{"formula": "chalcopyrite BeSiAs2", "sg": "I-42d, No. 122", "case": "(110) slab", "xc": "r²SCAN", "surface energy per unit area [J/m^2]": 1.00}